Relaxed structures from a DFT study of SiH3N(CH3)2 adsorbed on Si-terminated C54-TiSi2(111) precovered with 4.4 CH3CH(CH3)O per nm²

They can include metastable forms and reference structures, such as a clean host or a free molecule. Learned potentials proposed many of the starting structures, and made any amorphous part.

A slab (C20H51NO6Si49Ti24), relaxed in rev-vdW-DF2 with the first 30 atoms held:
151
Lattice="11.8869 0 0 -3.2621 11.4608 0 0 0 27.5" pbc="T T F"
Si 0.07 2.651 6
Si 6.014 2.651 6
Si 2.945 6.471 6
Si 8.889 6.471 6
Si -0.123 10.292 6
Si 5.82 10.292 6
Si 3.042 1.896 6.934
Si 8.986 1.896 6.934
Si -0.026 5.716 6.934
Si 5.917 5.716 6.934
Si 2.849 9.536 6.934
Si 8.792 9.536 6.934
Ti 5.072 0.384 7.256
Ti 11.016 0.384 7.256
Ti 2.004 4.204 7.256
Ti 7.947 4.204 7.256
Ti -1.065 8.024 7.256
Ti 4.879 8.024 7.256
Ti -0.968 3.448 8.19
Ti 4.975 3.448 8.19
Ti 1.907 7.269 8.19
Ti 7.85 7.269 8.19
Ti -1.162 11.089 8.19
Ti 4.782 11.089 8.19
Si 1.062 1.936 8.512
Si 7.005 1.936 8.512
Si 3.937 5.757 8.512
Si 9.88 5.757 8.512
Si 0.868 9.577 8.512
Si 6.812 9.577 8.512
Si 3.986 1.191 9.439
Si 9.929 1.191 9.438
Si 0.912 5.019 9.448
Si 6.856 5.019 9.448
Si -2.124 8.853 9.442
Si 3.818 8.853 9.442
Si 2.92 3.447 9.718
Si 8.863 3.447 9.718
Si -0.147 7.276 9.694
Si 5.796 7.276 9.693
Si 2.72 11.088 9.734
Si 8.664 11.087 9.733
Si 2.804 6.476 10.528
Si 8.748 6.476 10.528
Si -0.054 2.725 10.555
Si 5.89 2.725 10.557
Si -0.198 10.345 10.701
Si 5.744 10.344 10.699
Ti 1.968 1.196 11.061
Ti 7.911 1.196 11.061
Ti -1.111 5 11.082
Ti 4.832 5 11.082
Ti 1.812 8.777 11.078
Ti 7.755 8.777 11.077
Ti 1.919 4.219 11.939
Ti 7.862 4.22 11.94
Ti -1.147 8.06 11.867
Ti 4.795 8.059 11.864
Ti 4.945 0.329 11.988
Ti 10.887 0.329 11.982
Si 3.968 2.721 12.176
Si 9.911 2.721 12.175
Si 0.786 6.505 12.183
Si 6.73 6.506 12.183
Si -2.185 10.333 12.175
Si 3.757 10.33 12.174
Si 0.387 2.291 12.872
Si 6.333 2.289 12.876
Si 3.131 6.468 12.878
Si 9.075 6.469 12.879
Si 0.022 9.449 13.573
Si 5.961 9.45 13.566
O 0.776 10.983 13.798
O 6.711 10.984 13.779
O 1.183 3.446 13.89
O 7.127 3.449 13.892
H 4.428 1.296 14.681
H 10.396 1.288 14.666
H 0.448 5.195 14.69
H 6.397 5.197 14.699
H 2.011 0.882 14.947
C 4.096 0.315 15.049
C 10.06 0.309 15.035
H 7.98 0.887 14.958
H -0.609 7.029 15.025
H 5.332 7.034 15.025
C 0.804 4.219 15.069
C 6.752 4.219 15.074
H 4.75 3.406 15.208
H 10.693 3.395 15.198
O 0.065 8.986 15.178
O 6.008 8.991 15.17
H 2.835 4.928 15.31
H 8.788 4.916 15.316
H 3.345 8.49 15.334
H 9.287 8.477 15.336
H -3.119 10.97 15.355
H 2.826 11.05 15.433
C 2.729 0.484 15.68
C 8.704 0.49 15.685
C -0.309 3.534 15.836
C 5.64 3.532 15.84
C -0.567 7.843 15.776
C 5.377 7.851 15.773
C 2.065 4.4 15.894
C 8.013 4.395 15.9
C 7.865 11.191 15.942
C 1.889 11.211 15.982
H -0.911 11 16.089
H 5.064 11.012 16.108
H 5.972 2.547 16.204
H 0.021 2.557 16.224
H 2.462 3.418 16.19
H 8.404 3.413 16.205
C -1.985 8.185 16.201
C 3.96 8.197 16.199
H 1.565 10.26 16.42
H 7.523 10.266 16.422
H 2.814 1.209 16.506
H 8.803 1.22 16.505
H 1.314 7.198 16.63
H 7.259 7.206 16.623
H 11.39 0.464 16.72
H 5.357 4.144 16.711
H -0.607 4.158 16.694
H 3.492 7.319 16.671
H 9.437 7.304 16.671
H 5.346 0.47 16.794
H 1.852 4.98 16.803
H 7.801 4.982 16.806
H -1.985 9.007 16.935
H 3.964 9.02 16.932
C 0.291 7.42 16.958
C 6.238 7.432 16.954
H -0.132 6.525 17.441
H 5.816 6.542 17.444
H 0.333 8.228 17.706
H 6.285 8.245 17.697
H 1.944 2.278 18.546
H -1.76 11.326 18.595
H 9.957 2.965 18.83
H 9.541 0.543 19.01
H 0.659 3.413 19.026
N 0.121 1.375 19.103
H 8.533 10.739 19.128
C 0.676 0.045 19.307
C 1.108 2.434 19.252
Si 10.354 1.692 19.504
H 1.538 2.479 20.274
H -2.184 11.361 20.331
H 10.081 1.854 20.974

A slab (C20H51NO6Si49Ti24), relaxed in rev-vdW-DF2 with the first 30 atoms held:
151
Lattice="11.8869 0 0 -3.2621 11.4608 0 0 0 27.5" pbc="T T F"
Si 0.07 2.651 6
Si 6.014 2.651 6
Si 2.945 6.471 6
Si 8.889 6.471 6
Si -0.123 10.292 6
Si 5.82 10.292 6
Si 3.042 1.896 6.934
Si 8.986 1.896 6.934
Si -0.026 5.716 6.934
Si 5.917 5.716 6.934
Si 2.849 9.536 6.934
Si 8.792 9.536 6.934
Ti 5.072 0.384 7.256
Ti 11.016 0.384 7.256
Ti 2.004 4.204 7.256
Ti 7.947 4.204 7.256
Ti -1.065 8.024 7.256
Ti 4.879 8.024 7.256
Ti -0.968 3.448 8.19
Ti 4.975 3.448 8.19
Ti 1.907 7.269 8.19
Ti 7.85 7.269 8.19
Ti -1.162 11.089 8.19
Ti 4.782 11.089 8.19
Si 1.062 1.936 8.512
Si 7.005 1.936 8.512
Si 3.937 5.757 8.512
Si 9.88 5.757 8.512
Si 0.868 9.577 8.512
Si 6.812 9.577 8.512
Si 3.994 1.201 9.446
Si 9.923 1.181 9.449
Si 0.915 5.024 9.444
Si -2.119 8.857 9.448
Si 3.826 8.853 9.447
Si 6.854 5.016 9.453
Si 8.874 3.439 9.706
Si 2.919 3.452 9.714
Si -0.146 7.275 9.698
Si 5.801 7.273 9.705
Si 2.734 11.085 9.743
Si 8.66 11.085 9.737
Si 5.877 2.7 10.544
Si 2.822 6.469 10.537
Si 8.751 6.495 10.521
Si -0.063 2.721 10.557
Si -0.186 10.357 10.691
Si 5.732 10.358 10.704
Ti 1.955 1.196 11.055
Ti 7.903 1.217 11.114
Ti -1.101 5.003 11.077
Ti 4.861 4.979 11.125
Ti 1.82 8.774 11.08
Ti 7.757 8.789 11.081
Ti 1.909 4.216 11.94
Ti 7.845 4.227 11.865
Ti -1.148 8.066 11.869
Ti 4.79 8.071 11.873
Ti 10.885 0.328 11.999
Ti 4.971 0.371 11.972
Si 3.965 2.698 12.175
Si 9.882 2.743 12.211
Si 0.785 6.505 12.182
Si 6.718 6.507 12.211
Si -2.168 10.336 12.18
Si 3.776 10.361 12.213
Si 0.357 2.309 12.882
Si 9.057 6.439 12.872
Si 3.12 6.475 12.893
Si 6.273 2.509 13.046
Si 6.078 9.43 13.531
Si 0.156 9.454 13.505
O 0.828 11.019 13.758
O 6.735 11.001 13.798
O 1.23 3.441 13.864
H 4.438 1.314 14.727
O 6.384 2.525 14.736
H 10.33 1.286 14.767
H 8.568 4.104 14.828
H 0.755 5.211 14.787
H 2.044 0.847 14.942
H 5.615 6.913 14.916
H -0.391 6.979 14.922
C 4.128 0.31 15.044
C 10.089 0.262 15.093
C 0.99 4.18 15.102
H 6.125 4.552 15.106
O 0.32 8.923 15.077
O 6.272 8.878 15.09
H 7.979 0.753 15.209
H 10.795 3.604 15.232
H 3.117 4.546 15.273
H -3.03 11.024 15.273
H 2.844 10.985 15.375
H -2.321 8.442 15.454
H 3.654 8.359 15.476
C 6.584 3.666 15.591
C 2.748 0.389 15.653
C 5.715 7.699 15.692
C -0.268 7.768 15.692
C 8.763 0.287 15.821
C 8.071 3.916 15.794
C -0.186 3.591 15.855
C 2.29 4.152 15.886
H -0.884 10.858 15.94
C 7.979 11.173 15.914
C 1.939 11.203 15.957
H 5.192 10.741 16.126
H 0.028 2.557 16.164
H 2.528 3.119 16.179
H 8.543 3.041 16.262
H 7.657 6.989 16.312
H 1.668 7.05 16.336
C 4.337 8.004 16.262
C -1.639 8.109 16.252
H 8.239 4.791 16.44
H 7.715 10.215 16.378
H 1.607 10.285 16.455
H 2.774 1.013 16.56
H 11.509 0.432 16.704
H 5.466 0.499 16.71
H 8.881 0.893 16.735
H 4.81 3.16 16.736
H 3.91 7.09 16.704
H 9.811 7.218 16.728
H -0.385 4.183 16.761
H 2.203 4.761 16.798
C 6.691 7.243 16.763
C 0.692 7.297 16.772
C 5.872 3.379 16.908
H -1.564 8.902 17.013
H 4.402 8.769 17.052
H 0.294 6.409 17.286
H 6.301 6.36 17.289
H 6.335 2.512 17.404
H 6.847 8.045 17.502
H 0.839 8.091 17.522
H 5.945 4.24 17.589
H -0.79 10.788 18.523
H 4.031 1.182 18.699
H 11.311 1.854 18.862
H -2.511 11.033 18.909
N 1.963 1.29 19.096
H 1.017 3.719 19.088
H 3.449 2.782 19.223
C -1.487 11.309 19.202
C 3.332 1.7 19.38
Si 0.661 2.342 19.539
H -1.304 10.927 20.227
H 3.645 1.463 20.418
H 0.381 2.403 21.015

A slab (C20H51NO6Si49Ti24), relaxed in rev-vdW-DF2 with the first 30 atoms held:
151
Lattice="11.8869 0 0 -3.2621 11.4608 0 0 0 27.5" pbc="T T F"
Si 0.07 2.651 6
Si 6.014 2.651 6
Si 2.945 6.471 6
Si 8.889 6.471 6
Si -0.123 10.292 6
Si 5.82 10.292 6
Si 3.042 1.896 6.934
Si 8.986 1.896 6.934
Si -0.026 5.716 6.934
Si 5.917 5.716 6.934
Si 2.849 9.536 6.934
Si 8.792 9.536 6.934
Ti 5.072 0.384 7.256
Ti 11.016 0.384 7.256
Ti 2.004 4.204 7.256
Ti 7.947 4.204 7.256
Ti -1.065 8.024 7.256
Ti 4.879 8.024 7.256
Ti -0.968 3.448 8.19
Ti 4.975 3.448 8.19
Ti 1.907 7.269 8.19
Ti 7.85 7.269 8.19
Ti -1.162 11.089 8.19
Ti 4.782 11.089 8.19
Si 1.062 1.936 8.512
Si 7.005 1.936 8.512
Si 3.937 5.757 8.512
Si 9.88 5.757 8.512
Si 0.868 9.577 8.512
Si 6.812 9.577 8.512
Si 3.993 1.218 9.431
Si 0.927 5.03 9.448
Si 6.861 5.035 9.449
Si 3.785 8.84 9.43
Si 9.923 1.218 9.451
Si -2.131 8.832 9.47
Si 2.939 3.466 9.702
Si 8.864 3.479 9.719
Si -0.132 7.276 9.719
Si 5.803 7.271 9.717
Si 2.705 11.1 9.719
Si 8.668 11.081 9.733
Si 5.683 10.346 10.501
Si -0.024 2.708 10.554
Si 5.888 2.707 10.563
Si 2.82 6.495 10.582
Si 8.805 6.497 10.655
Si -0.169 10.378 10.678
Ti 1.999 1.218 11.067
Ti 1.816 8.785 11.068
Ti 7.709 8.814 11.126
Ti 7.924 1.172 11.184
Ti -1.009 4.992 11.158
Ti 4.896 5.011 11.154
Ti 1.882 4.181 11.874
Ti 7.836 4.213 11.93
Ti -1.103 8.048 11.917
Ti 4.728 8.008 11.873
Ti 4.909 0.374 11.988
Ti 10.981 0.392 12.005
Si 9.889 2.722 12.092
Si -2.185 10.305 12.122
Si 3.696 10.316 12.139
Si 3.955 2.743 12.204
Si 6.816 6.551 12.243
Si 0.943 6.514 12.286
Si 5.956 10.194 12.907
Si 6.242 2.45 13.067
Si 0.224 2.636 13.133
Si 3.232 6.209 13.121
Si 8.933 6.92 13.303
H -3.038 11.134 13.292
Si 0.235 9.403 13.607
O 0.844 11.04 13.798
H 8.063 4.492 14.025
H 1.687 0.486 14.443
H 8.945 2.939 14.452
Si 10.571 0.307 14.612
H 3.976 1.461 14.568
H 5.024 4.716 14.699
H 7.817 0.594 14.827
O 0.163 2.398 14.832
O 6.379 2.41 14.766
C 8.372 3.789 14.835
O 3.293 5.833 14.774
H 2.989 8.643 14.819
N 5.931 10.443 14.804
H -0.461 5.086 14.859
C 3.774 0.457 14.964
O 8.538 6.898 14.961
H 3.829 10.446 14.952
H 7.062 8.675 15.126
O 0.374 8.909 15.188
C 2.323 0.319 15.318
H 9.798 1.371 15.312
H 2.997 3.294 15.273
H 5.302 8.502 15.297
C 4.682 11.06 15.264
C 4.276 5.036 15.448
H 1.185 7.013 15.362
H 9.022 4.417 15.453
H 1.155 4.799 15.54
C 6.157 9.167 15.496
H -2.532 9.312 15.473
C 7.14 3.325 15.575
H 8.279 11.246 15.62
C 0.081 4.67 15.725
H -1.425 7.025 15.709
H -1.144 10.794 15.75
H 6.517 4.208 15.759
H 5.716 0.274 15.918
C -0.271 3.213 15.939
C 1.237 7.983 15.882
C 2.658 8.492 15.858
H 10.519 3.112 15.992
C 3.594 3.814 16.036
C 9.433 7.235 16.045
H 2.057 1.081 16.06
H 5.585 6.643 16.148
C 4.655 0.217 16.171
H 3.328 7.761 16.314
H 4.343 3.117 16.438
C 9.329 8.71 16.39
H 2.735 9.433 16.415
H 4.697 11.142 16.365
H -0.192 5.25 16.619
C 4.954 5.843 16.555
H 6.24 9.333 16.584
H 1.152 10.722 16.647
H 8.211 1.894 16.833
H 4.445 1.019 16.895
C 7.464 2.694 16.924
H 2.927 4.123 16.855
H 8.398 8.929 16.931
H -1.716 9.018 17.024
H 9.327 5.323 17.129
C 0.28 2.639 17.238
H 5.587 5.193 17.176
H 4.194 6.275 17.223
H 0.01 1.577 17.335
H 1.372 2.732 17.298
C 9.076 6.383 17.26
C 0.776 7.822 17.326
H 6.556 2.277 17.384
H -0.236 7.414 17.406
H 7.996 6.465 17.458
H 7.868 3.463 17.6
H 1.46 7.132 17.843
H 0.805 8.789 17.852
H -0.157 3.185 18.089
H 9.612 6.746 18.152

A slab (C20H51NO6Si49Ti24), relaxed in rev-vdW-DF2 with the first 30 atoms held:
151
Lattice="11.8869 0 0 -3.2621 11.4608 0 0 0 27.5" pbc="T T F"
Si 0.07 2.651 6
Si 6.014 2.651 6
Si 2.945 6.471 6
Si 8.889 6.471 6
Si -0.123 10.292 6
Si 5.82 10.292 6
Si 3.042 1.896 6.934
Si 8.986 1.896 6.934
Si -0.026 5.716 6.934
Si 5.917 5.716 6.934
Si 2.849 9.536 6.934
Si 8.792 9.536 6.934
Ti 5.072 0.384 7.256
Ti 11.016 0.384 7.256
Ti 2.004 4.204 7.256
Ti 7.947 4.204 7.256
Ti -1.065 8.024 7.256
Ti 4.879 8.024 7.256
Ti -0.968 3.448 8.19
Ti 4.975 3.448 8.19
Ti 1.907 7.269 8.19
Ti 7.85 7.269 8.19
Ti -1.162 11.089 8.19
Ti 4.782 11.089 8.19
Si 1.062 1.936 8.512
Si 7.005 1.936 8.512
Si 3.937 5.757 8.512
Si 9.88 5.757 8.512
Si 0.868 9.577 8.512
Si 6.812 9.577 8.512
Si 3.994 1.2 9.448
Si 9.922 1.181 9.448
Si 0.916 5.024 9.445
Si -2.118 8.857 9.447
Si 3.826 8.853 9.447
Si 6.854 5.016 9.453
Si 8.874 3.44 9.706
Si 2.92 3.451 9.715
Si -0.147 7.274 9.698
Si 5.8 7.272 9.705
Si 2.733 11.085 9.745
Si 8.66 11.085 9.735
Si 5.876 2.701 10.545
Si 2.822 6.468 10.536
Si 8.751 6.495 10.522
Si -0.064 2.721 10.555
Si -0.186 10.357 10.694
Si 5.73 10.359 10.702
Ti 1.955 1.197 11.057
Ti 7.902 1.218 11.113
Ti -1.1 5.004 11.077
Ti 4.861 4.979 11.126
Ti 1.82 8.773 11.08
Ti 7.755 8.79 11.08
Ti 1.91 4.217 11.94
Ti 7.845 4.228 11.864
Ti -1.148 8.067 11.869
Ti 4.791 8.073 11.873
Ti 10.884 0.331 11.993
Ti 4.968 0.369 11.975
Si 3.966 2.698 12.181
Si 9.883 2.747 12.211
Si 0.784 6.507 12.186
Si 6.719 6.508 12.213
Si -2.173 10.337 12.176
Si 3.774 10.363 12.213
Si 0.357 2.313 12.88
Si 9.059 6.441 12.874
Si 3.119 6.478 12.891
Si 6.277 2.507 13.044
Si 6.078 9.434 13.53
Si 0.115 9.454 13.526
O 0.815 11.006 13.769
O 6.729 11.009 13.786
O 1.23 3.441 13.867
H 4.535 1.269 14.744
H 10.329 1.302 14.743
O 6.404 2.521 14.734
H 8.557 4.155 14.834
H 0.73 5.215 14.774
H 5.611 6.922 14.912
H -0.452 6.987 14.949
C 4.208 0.271 15.063
C 10.112 0.275 15.076
H 2.143 0.904 15.1
C 0.977 4.189 15.097
H 6.113 4.541 15.118
O 0.252 8.934 15.103
O 6.271 8.886 15.092
H 10.788 3.593 15.234
H -2.977 11.116 15.194
H 8.002 0.737 15.255
H 3.097 4.594 15.275
H 2.918 10.895 15.284
H 3.643 8.369 15.436
H -2.383 8.439 15.491
C 6.586 3.659 15.596
C 5.699 7.709 15.689
C -0.327 7.775 15.719
C 8.811 0.29 15.849
C 2.87 0.404 15.757
C 8.07 3.927 15.797
C -0.191 3.595 15.856
C 2.276 4.181 15.883
C 2.044 11.118 15.912
C 8.035 11.199 15.853
H -0.79 10.892 16.07
H 0.028 2.565 16.179
H 8.558 3.042 16.23
H 2.535 3.152 16.167
C 4.313 8.018 16.234
H 5.262 10.746 16.18
H 7.626 6.985 16.343
C -1.695 8.116 16.287
H 7.814 10.21 16.273
H 1.617 7.069 16.353
H 1.714 10.196 16.403
H 8.231 4.781 16.473
H 5.62 0.389 16.671
H 11.532 0.433 16.674
H 8.957 0.913 16.746
H 3.006 1.024 16.659
H 4.819 3.131 16.744
H 3.878 7.106 16.673
H -0.399 4.196 16.754
H 2.178 4.784 16.798
H 9.763 7.228 16.776
C 0.641 7.308 16.793
C 6.654 7.251 16.776
C 5.882 3.353 16.913
H 4.365 8.787 17.022
H -1.615 8.918 17.039
H 0.25 6.415 17.305
H 6.248 6.375 17.302
H 6.351 2.482 17.397
H 0.784 8.1 17.546
H 6.806 8.057 17.513
H 5.955 4.206 17.603
H 1.137 1.054 18.549
H 10.196 3.824 18.822
H 8.086 10.759 18.828
H 0.706 2.747 18.902
H 8.504 2.047 19.04
N 11.018 1.361 19.123
C 0.543 1.705 19.216
H 6.428 11.193 19.308
Si 9.824 2.555 19.514
C 7.49 11.431 19.47
H 0.948 1.586 20.243
H 7.741 11.198 20.525
H 9.7 2.855 20.982

A slab (C20H51NO6Si49Ti24), relaxed in rev-vdW-DF2 with the first 30 atoms held:
151
Lattice="11.8869 0 0 -3.2621 11.4608 0 0 0 27.5" pbc="T T F"
Si 0.07 2.651 6
Si 6.014 2.651 6
Si 2.945 6.471 6
Si 8.889 6.471 6
Si -0.123 10.292 6
Si 5.82 10.292 6
Si 3.042 1.896 6.934
Si 8.986 1.896 6.934
Si -0.026 5.716 6.934
Si 5.917 5.716 6.934
Si 2.849 9.536 6.934
Si 8.792 9.536 6.934
Ti 5.072 0.384 7.256
Ti 11.016 0.384 7.256
Ti 2.004 4.204 7.256
Ti 7.947 4.204 7.256
Ti -1.065 8.024 7.256
Ti 4.879 8.024 7.256
Ti -0.968 3.448 8.19
Ti 4.975 3.448 8.19
Ti 1.907 7.269 8.19
Ti 7.85 7.269 8.19
Ti -1.162 11.089 8.19
Ti 4.782 11.089 8.19
Si 1.062 1.936 8.512
Si 7.005 1.936 8.512
Si 3.937 5.757 8.512
Si 9.88 5.757 8.512
Si 0.868 9.577 8.512
Si 6.812 9.577 8.512
Si 3.983 1.21 9.444
Si 0.93 5.04 9.447
Si 6.86 5.033 9.447
Si 3.786 8.838 9.432
Si 9.931 1.208 9.458
Si -2.136 8.843 9.475
Si 2.947 3.464 9.708
Si 8.859 3.468 9.712
Si -0.134 7.284 9.713
Si 5.804 7.268 9.722
Si 2.707 11.099 9.727
Si 8.687 11.096 9.746
Si -0.02 2.763 10.546
Si 5.675 10.339 10.493
Si 5.89 2.697 10.563
Si 2.823 6.497 10.583
Si 8.784 6.509 10.624
Si -0.208 10.353 10.687
Ti 1.961 1.204 11.113
Ti -1.041 5.033 11.129
Ti 1.816 8.79 11.071
Ti 7.712 8.814 11.147
Ti 7.934 1.171 11.192
Ti 4.893 5.001 11.152
Ti 1.887 4.198 11.865
Ti 7.871 4.209 11.923
Ti -1.11 8.023 11.912
Ti 4.733 8.009 11.878
Ti 4.903 0.371 11.99
Ti 11.017 0.409 12.013
Si 9.954 2.727 12.119
Si 3.948 2.736 12.208
Si 6.805 6.534 12.237
Si -2.179 10.252 12.204
Si 3.696 10.319 12.152
Si 0.949 6.514 12.281
H 0.733 1.072 12.757
Si 5.972 10.215 12.888
Si 6.238 2.465 13.062
Si 3.249 6.194 13.121
Si 0.296 2.686 13.214
Si 8.962 6.761 13.262
Si 0.278 9.39 13.573
O 0.835 11.037 13.79
H 8.31 4.309 13.987
H 8.992 2.699 14.522
H 1.649 0.185 14.58
Si 10.695 0.153 14.634
H 3.846 1.442 14.57
H 5.039 4.662 14.689
O 6.374 2.451 14.759
C 8.495 3.62 14.844
O 3.33 5.813 14.771
H 3.036 8.624 14.813
N 5.987 10.367 14.791
H 7.939 0.568 14.858
O 0.322 2.341 14.886
H -0.405 5.014 14.94
O 8.593 6.703 14.927
C 3.755 0.423 14.975
H 7.055 8.55 15.042
H 3.888 10.449 14.989
O 0.425 8.881 15.149
H 5.287 8.42 15.169
H 2.988 3.282 15.303
H 1.228 6.985 15.348
C 4.772 11.026 15.287
C 2.347 0.163 15.424
H 9.996 1.212 15.423
C 4.305 5.002 15.442
C 6.156 9.049 15.419
H -2.476 9.148 15.391
C 7.194 3.33 15.549
H 9.176 4.211 15.464
H 1.22 4.773 15.611
H 8.391 11.023 15.614
H 6.666 4.287 15.659
H -1.375 6.884 15.68
H 5.762 0.386 15.803
C 0.152 4.605 15.8
C 2.699 8.465 15.849
C 1.276 7.96 15.859
H -0.991 10.659 15.936
H 10.641 2.994 16.033
C -0.153 3.132 15.993
C 3.61 3.798 16.05
C 9.477 7.082 16.005
C 4.727 0.243 16.119
H 2.042 0.955 16.115
H 5.655 6.586 16.121
H 3.363 7.728 16.304
C 9.344 8.561 16.316
H 4.354 3.091 16.441
H 2.778 9.402 16.413
H 4.815 11.097 16.388
C 5.008 5.803 16.537
H 6.221 9.157 16.516
H 1.324 10.726 16.59
H -0.137 5.165 16.7
H 8.388 8.777 16.809
H 4.5 1.013 16.873
H 8.046 1.839 16.895
C 7.403 2.729 16.934
H 2.964 4.124 16.88
H -1.737 8.889 16.985
H 9.386 5.191 17.124
H 5.629 5.139 17.156
H 4.263 6.257 17.208
C 9.13 6.252 17.238
C 0.395 2.562 17.295
C 0.796 7.816 17.299
H 0.133 1.498 17.388
H 6.442 2.447 17.385
H 1.485 2.666 17.366
H 8.05 6.332 17.438
H -0.211 7.396 17.371
H 7.885 3.47 17.59
H 1.482 7.143 17.837
H 0.806 8.792 17.808
H -0.057 3.101 18.143
H 9.668 6.634 18.12

A slab (C20H51NO6Si49Ti24), relaxed in rev-vdW-DF2 with the first 30 atoms held:
151
Lattice="11.8869 0 0 -3.2621 11.4608 0 0 0 27.5" pbc="T T F"
Si 0.07 2.651 6
Si 6.014 2.651 6
Si 2.945 6.471 6
Si 8.889 6.471 6
Si -0.123 10.292 6
Si 5.82 10.292 6
Si 3.042 1.896 6.934
Si 8.986 1.896 6.934
Si -0.026 5.716 6.934
Si 5.917 5.716 6.934
Si 2.848 9.536 6.934
Si 8.792 9.536 6.934
Ti 5.072 0.384 7.256
Ti 11.016 0.384 7.256
Ti 2.004 4.204 7.256
Ti 7.947 4.204 7.256
Ti -1.065 8.024 7.256
Ti 4.878 8.024 7.256
Ti -0.968 3.448 8.19
Ti 4.975 3.448 8.19
Ti 1.907 7.269 8.19
Ti 7.85 7.269 8.19
Ti -1.162 11.089 8.19
Ti 4.782 11.089 8.19
Si 1.062 1.936 8.512
Si 7.005 1.936 8.512
Si 3.937 5.757 8.512
Si 9.88 5.757 8.512
Si 0.868 9.577 8.512
Si 6.812 9.577 8.512
Si 3.993 1.201 9.448
Si 9.921 1.181 9.448
Si 0.915 5.024 9.445
Si -2.119 8.858 9.447
Si 3.825 8.854 9.447
Si 6.853 5.016 9.453
Si 8.873 3.44 9.706
Si 2.919 3.453 9.716
Si -0.147 7.275 9.698
Si 5.8 7.273 9.705
Si 2.732 11.086 9.745
Si 8.659 11.086 9.735
Si 5.875 2.701 10.544
Si 2.82 6.469 10.535
Si 8.749 6.495 10.521
Si -0.066 2.721 10.554
Si -0.187 10.358 10.693
Si 5.729 10.359 10.704
Ti 1.952 1.198 11.059
Ti 7.9 1.219 11.115
Ti -1.101 5.004 11.078
Ti 4.861 4.98 11.128
Ti 1.819 8.775 11.082
Ti 7.755 8.79 11.079
Ti 1.906 4.219 11.941
Ti 7.843 4.23 11.864
Ti -1.149 8.068 11.868
Ti 4.791 8.074 11.871
Ti 10.882 0.331 11.994
Ti 4.967 0.373 11.974
Si 3.96 2.701 12.178
Si 9.879 2.746 12.212
Si 0.782 6.509 12.187
Si 6.717 6.51 12.217
Si -2.174 10.339 12.177
Si 3.772 10.365 12.215
Si 0.35 2.317 12.878
Si 9.057 6.442 12.872
Si 3.117 6.481 12.888
Si 6.267 2.518 13.044
Si 6.055 9.435 13.54
Si 0.107 9.464 13.526
O 0.81 11.015 13.768
O 6.737 10.997 13.789
O 1.212 3.447 13.872
H 4.48 1.302 14.726
H 10.362 1.287 14.74
O 6.382 2.545 14.736
H 8.535 4.159 14.846
H 0.651 5.212 14.765
H -0.479 7.004 14.948
H 2.075 0.889 15.01
H 5.559 6.934 14.951
C 4.156 0.305 15.051
C 10.103 0.272 15.078
C 0.941 4.199 15.096
H 6.077 4.567 15.096
O 6.216 8.9 15.109
O 0.222 8.952 15.108
H 7.997 0.775 15.164
H 10.781 3.513 15.265
H 3.044 4.698 15.252
H -3.027 11.005 15.257
H 2.875 10.977 15.349
H 3.576 8.393 15.392
H 9.458 8.458 15.425
C 6.548 3.691 15.589
C 2.796 0.429 15.702
C 5.626 7.737 15.713
C -0.377 7.799 15.715
C 8.775 0.331 15.799
C 8.028 3.973 15.807
C -0.194 3.568 15.877
C 2.248 4.246 15.866
C 1.972 11.177 15.942
C 7.985 11.171 15.901
H -0.849 10.919 16.038
H 2.553 3.226 16.137
H 5.198 10.801 16.147
H 0.076 2.559 16.224
C -1.762 8.141 16.241
C 4.226 8.06 16.215
H 8.511 3.112 16.293
H 8.169 4.858 16.446
H 7.537 7.041 16.444
H 1.547 7.1 16.415
H 1.644 10.247 16.419
H 7.707 10.219 16.369
H 2.889 1.082 16.585
H 11.528 0.43 16.687
H 5.501 0.454 16.714
H 8.891 0.976 16.685
H 4.772 3.163 16.722
H 3.78 7.158 16.664
H 9.684 7.254 16.721
H -0.421 4.181 16.764
H 2.134 4.836 16.788
C 0.556 7.338 16.823
C 6.548 7.304 16.84
C 5.831 3.395 16.901
H 4.259 8.847 16.986
H -1.706 8.946 16.992
H 0.151 6.445 17.324
H 6.301 2.533 17.399
H 6.131 6.432 17.365
H 5.889 4.257 17.582
H 0.673 8.133 17.577
H 6.668 8.122 17.568
H 2.225 2.26 18.57
H -1.472 11.312 18.595
H 10.214 2.934 18.878
H 0.932 3.39 19.039
H 9.816 0.509 19.058
N 0.395 1.352 19.093
H 8.815 10.714 19.098
C 0.952 0.021 19.295
C 1.379 2.411 19.263
Si 10.635 1.66 19.535
H 1.795 2.449 20.291
H -1.922 11.33 20.323
H 10.403 1.814 21.013
